Simulation summary

DFT (r2SCAN) gives HfNbFe2 (space group Fm-3m) a Bader partial charge averaged over Hf sites of 1.30 e, a Bader partial charge averaged over Nb sites of 0.66 e and a Bader partial charge averaged over Fe sites of -0.98 e.
DFT (r2SCAN) predicts that tetragonal AuNiTi (space group #107) has a Bader partial charge averaged over Ti sites of 1.53 e, a Bader partial charge averaged over Ni sites of -0.48 e and a Bader partial charge averaged over Au sites of -1.04 e.
DFT (r2SCAN) predicts that KHgRhF6 (space group Imma) has a Bader partial charge averaged over K sites of 0.94 e, a Bader partial charge averaged over Hg sites of 1.33 e, a Bader partial charge averaged over Rh sites of 1.68 e and a Bader partial charge averaged over F sites of -0.66 e.
DFT (r2SCAN) gives Zr2RhZn (space group P4/mmm) a Bader partial charge averaged over Zr sites of 1.38 e, a Bader partial charge averaged over Rh sites of -1.70 e and a Bader partial charge averaged over Zn sites of -1.05 e.